Simulation summary

r2SCAN gives Ag2BiGaO4 in P-3m1, No. 164 a direction-averaged hole mass mh (harmonic mean) of 1.733 m₀.